{"compound": "Mo5Ag", "space_group": "No. 12", "method": "r²SCAN", "volume per atom [Å³/atom]": 15.9}
{"compound": "Al3Ga3PAs2Sb3", "space_group": "Cm", "method": "GGA-PBEsol", "volume per atom [Å³/atom]": 25.3}
{"compound": "CaAl4", "space_group": "No. 139", "method": "GGA-PBEsol", "volume per atom [Å³/atom]": 20.7}
{"compound": "Fe9Mo3Co2", "space_group": "No. 38", "method": "GGA-PBEsol", "volume per atom [Å³/atom]": 11.8}